{"formula": "Mg8Ir2MnCu", "sg": "P422", "xc": "SevenNet-0 (machine-learned potential)", "remark": "not the ground state", "shear modulus (VRH average) [GPa]": 9.24, "Hill-averaged Young's modulus [GPa]": 26.15, "highest Γ-point phonon frequency of the simulation cell [cm⁻¹]": 261.3, "mixing enthalpy with respect to I422 Mg4IrCu and I422 Mg4IrMn [meV atom⁻¹]": -9.879, "Poisson's ratio (Hill)": 0.416}
{"formula": "LaSrMg4", "sg": "F-43m", "xc": "DFT-PBEsol", "bulk modulus B [GPa]": 32}